Calculated properties

- otherwise bare GaN(10-10), reaction Cl* + H* → HCl(g) (recombinative desorption) at two bonded surface atoms (Ga-Cl and N-H), lateral cell area of 1.32 nm²: r²SCAN+rVV10 (remark: this method missed its lab check on barriers; no saddle was found) ΔE‡ 3.18 eV
- Sn in place of one Rh atom 2.2 Å below the Rh(111) surface: BEEF-vdW on rescaled rev-vdW-DF2 geometries (remark: the same calculation in rev-vdW-DF2 missed its lab check on pure metals) substitution energy referenced to solid α-Sn and solid Rh -0.79 eV, energy of the impurity at this site relative to the same kind of site 4.3 Å deep (negative means more stable here) -0.25 eV
- HfO2/InAs(001) stack (In-terminated substrate), Hf atom (bonded to 6 O at 2.03 to 2.20 Å; 1.7 Å into the amorphous HfO2 from the interface) in a stack: PBEsol ΔSCF on HSE06 geometries (remark: atoms' shifts narrowly missed their lab check; one small model of the interface; the frozen core made Hf's shifts 21% too large in test molecules) Hf 4f BE shift (reference: mean peak position inside the amorphous HfO2 film) -0.17 eV, initial-state contribution to the Hf 4f core-level shift relative to the mean line inside the amorphous HfO2 -0.08 eV, Hf 4f final-state shift vs. the mean BE inside the a-HfO2 layer -0.09 eV
- regular Si-Si bond with added 2 H near the interface of SiO2 on Si(001) (model 2), distance from interface 1 into the Si: 1.9 Å: hybrid DFT (HSE06) (remark: one site in one model; the defect moves or rebonds away from this site; not checked against measurements) defect passivation energy with chemical potentials set by H2 molecules (Fermi energy at Si midgap, negative if exothermic) -0.08 eV
- elementary step SiI2N(CH3)2* + * → SiIN(CH3)2* + I* on Mo3Si(110) with Si termination: optB88-vdW//rev-vdW-DF2 (remark: not checked against measurements) ΔE of reaction with adsorbates at infinite separation -0.07 eV
- clean Co(0001) surface, O atom (in CH3O2S; bonded to S, and to Co of the surface) of reacted MeSO3H (split into CH3O2S (on Co) and OH (on Co)), θ = 1.19 nm⁻²: r²SCAN ΔSCF on r²SCAN+rVV10 geometries (remark: not checked against measurements; other products may be lower) core-level O 1s binding-energy shift (relative to O bonded to S in gaseous MeSO3H, after adding the adsorbate-free surface's work function) -2.52 eV, initial-state part of the O 1s shift (relative to O bonded to S in gaseous MeSO3H, after adding the adsorbate-free surface's work function) 0.90 eV, final-state (screening) part of the O 1s shift (relative to O bonded to S in gaseous MeSO3H, after adding the adsorbate-free surface's work function) -3.42 eV
- wurtzite ZnO (P63mc), Si on Zn's site, charge +2: DFT (PBEsol) shortest Si–O distance around Si (×4) 1.68 Å, radial force constant kr between Si and each of its 4 nearest O neighbours 17.2 eV/Å²
- hydrogen-covered silicon (001)-2×1 surface with a single subsurface phosphorus atom immediately under the reacting site, reaction Si2H6(g) + H* → SiH3* + SiH4(g) (exchange with a surface group; the molecule's Si atom gives one of its own H atoms to the leaving group, and takes the surface's) at a surface Si atom, lateral cell area of 2.36 nm²: HSE06-D3(BJ)//r²SCAN+rVV10 (remark: not checked against measurements; its electronic state is in doubt) adsorption energy before reaction (negative if bound) -0.52 eV, overall reaction energy, from separated reactants to separated products -0.37 eV, pre-desorption reaction energy, from separated reactants to adsorbed products -0.61 eV, energy cost of desorbing the gaseous product from the surface 0.24 eV
- diamond-cubic Ge (#227), carbon–oxygen defect pair (C_Ge–O_i), ground-state configuration in each charge state: DFT (r2SCAN) defect relaxation volume for q = 0 -14.0 Å^3, (dE_f/dε_∥)_min over orientations, (001) biaxial strain, tension positive, q = 0 64 meV/%, largest (most positive or least negative) strain derivative of the formation energy among defect orientations, (001) biaxial tension, q = 0 91 meV/%, strain derivative of the defect formation energy for uniaxial stress along [110] (tensile strain positive), charge state 0, minimum over defect orientations -7 meV/%, dE_f/dε for uniaxial stress ∥ [110] (ε > 0 in tension, q = 0, max. over orientations) 79 meV/%
- Ta2N (#164), Cl randomly substituted for N, c = 12.1/100 per lattice site, or 36% relative to N sites only, static ions, directional average: PBEsol + Kubo-Greenwood (remark: not checked against measurements; the lattice partly rebuilt itself on relaxing; a cell changed shape, which a film might not allow; not fully relaxed) residual electrical resistivity 158 μΩ-cm, ρ_res/c (c = defect concentration) 13 μΩ cm per % of sites
- molybdenite (MoS2) (#194), interstitial tungsten (W_i): r²SCAN+rVV10 with HSE06 band edges (remark: a lower state may be missing; a further charge may be stable) most positive thermodynamically stable charge state 3 e
- cristobalite-like GeSe2 (#122), tungsten substituting for germanium (W_Ge): DD-RSH-CAM (remark: a charge may not be stable) most positive thermodynamically stable charge state 2 e